Compound & System & Theory & Remark & Result \\
\hline
hcp ruthenium(0001) / CsCl-structured NiAl(110) & lowest layer listed first, 11 and 6 surface cells matched, strain within 1.7%, close-packed rows parallel & RPBE & the same calculation in r2SCAN missed its lab check; an idealized interface & Wad (NiAl on Ru) 3.41 J/m2 \\
W-terminated WC-type WC(0001) / fcc Ir(111) junction & stack order bottom → top, 12:13 coincidence-lattice match, strained by at most 1.5%, twist angle 16° between consecutive crystals' close-packed rows & DFT-PBEsol & the same calculation in r2SCAN missed its lab check; an idealized interface & adhesion energy of iridium on WC 6.07 J/m2 \\
the C40 TaSi2(0001) / 4 atomic planes of hcp Ru(0001) / C40 TaSi2(0001) junction & listed from the bottom up, matched at 1:3:1 surface cells, strained by up to 1.3%, close-packed rows parallel & DFT-r2SCAN & this method missed its lab check; an idealized interface; a lower structure may exist & work of adhesion per unit area between ruthenium and the upper TaSi₂ crystal 5.19 J/m2 \\
interface between hcp Os(0001) and fcc Ir(111) & lowest layer listed first, strain within 0.4%, close-packed rows parallel & DFT-r2SCAN & this method missed its lab check; an idealized interface & Wa for Ir over Os 5.83 J/m2 \\
heterostructure of two (110)-oriented body-centered cubic molybdenum leads separated by 4 atomic planes of (001)-oriented TiN in the rock-salt structure & stacking sequence from the bottom, 7:5:7 surface-cell match, coherency strain at most 2.6%, relative azimuthal rotation of close-packed rows between neighbours 9° then 9° & DFT-PBEsol & the same calculation in r2SCAN missed its lab check; an idealized interface & work of adhesion between the TiN and the upper Mo 2.99 J/m2 \\
hcp-Ru(0001)/rocksalt-TaN(001) (4 atomic layers)/hcp-Ru(0001) junction & stacking sequence from the bottom, 15:10:15 surface-cell match, coherency strain at most 1.8%, relative azimuthal rotation of close-packed rows between neighbours 4° then 4° & RPBE & the same calculation in r2SCAN missed its lab check; an idealized interface & work of adhesion between the TaN and the upper Ru 2.96 J/m2 \\
fcc Cu(111) / 1 atomic plane of bcc Ta(110) / fcc Cu(111) junction & layers given from bottom to top, coincidence supercell of 14:10:14 surface cells, strain ≤ 2.1%, close-packed directions rotated by 9° then 9° from one crystal to the next, both leads in the same orientation & RPBE & the same calculation in r2SCAN missed its lab check; an idealized interface; a layer is distorted or partly rebuilt; a lower structure may exist & work of adhesion between the tantalum and the upper copper 3.23 J/m2 \\
bcc Mo(001) / Al-terminated CsCl-type NiAl(001) junction & stack order bottom → top, 4:5 coincidence-lattice match, strained by at most 0.8%, twist angle 27° between consecutive crystals' close-packed rows & DFT-r2SCAN & this method missed its lab check; an idealized interface; it has moments that may be an artifact & Wad (NiAl on Mo) 3.60 J/m2 \\
coincidence interface of Ir(111) with N-terminated wurtzite AlN(000-1) & periodic interface cell with 4:3 surface cells, 30° between the lattices, AlN strain 1% × 1% & RPBE & the same calculation in r2SCAN missed its lab check; an idealized interface & thermodynamic work of adhesion 2.44 J/m2; work of separation for cleavage at the interface, each surface retaining its interfacial atoms 3.44 J/m2 \\
bcc Mo(110) / L12 Zr3Al(111) junction & lowest layer listed first, 18 and 4 surface cells matched, strain within 2.3%, close-packed rows parallel & DFT-PBEsol & the same calculation in r2SCAN missed its lab check; an idealized interface & Wad (Zr₃Al on Mo) 4.47 J/m2 \\
N-terminated rock-salt TaN(111) / C54 TiSi2(001) junction & order: bottom to top, matched surface cells: 7:3, maximum strain: 0.3%, rotation of close-packed rows from the preceding crystal's: 18°, axis convention: a < b < c & RPBE & the same calculation in r2SCAN missed its lab check; an idealized interface & Wad (TiSi₂ on TaN) 0.88 J/m2 \\
junction of (111)-oriented fcc iridium with (110)-oriented C11b-phase WSi₂ & lowest layer listed first, 3 and 1 surface cells matched, strain within 2.3%, close-packed rows parallel & DFT-PBEsol & the same calculation in r2SCAN missed its lab check; an idealized interface & Wad (WSi₂ on Ir) 5.02 J/m2 \\